* CoAgCu2 (Pmm2): AM05 calculated band gap 0.00 eV
* TiAgGa2 (#123): DFT (PBEsol) density 7.874 g/cm³, mean distance to the nearest neighbour 2.773 Å, lattice constant a 4.057 Å, lattice constant c 3.782 Å, mean distance from the Ga site to its 12 nearest neighbours 2.805 Å
* TaIrO4 (#65): RPBE calculated band gap 0.00 eV
* Ga2PAs (#216): DFT (PBEsol) lattice constant a 11.10 Å, density 4.773 g/cm³, mean distance to the nearest neighbour 2.383 Å
* HfZrS4 (#12): PBE+D3(BJ) hole mass (harmonic mean over directions) 0.640 m_e
* cadmium selenite (#62), +3.38% shear, axes [010] and [100]: HSE06@PBE calculated band gap 4.59 eV
* chromium trioxide (#40), ε_[001] = +0.75%, uniaxial: DFT (LDA) energy relative to the unstrained cell 0.023 meV/atom, uniaxial stress, positive in tension 0.078 GPa
* Mo6GaAs (#200): PET-MAD-S 1.6 (machine-learned potential) volume 15.1 Å³ per atom
* CaBaZr2O6 (#123), cell parameters taken from CaPbZr2O6: DFT (r2SCAN) calculated smallest direct gap 4.136 eV
* BiNbO4 (Cmmm), at 12 GPa: DFT (PBEsol) longest distance from O to its first shell of neighbours 2.018 Å, change in volume -6.248 %
* GaAl6N7 (#160), +1% biaxial (0001) strain at constant perpendicular cell length: SevenNet-l3i5+D3(BJ) (machine-learned potential) energy relative to the unstrained cell 3.405 meV/atom, mean in-plane stress, positive in tension 5.035 GPa
* NaMg4LaAs4 (P2/m): DFT (PBEsol) density 3.922 g/cm³, mean distance to the nearest neighbour 2.722 Å, lattice constant a 7.143 Å, lattice constant b 4.383 Å, lattice constant c 7.558 Å, β of the conventional cell 90.43 °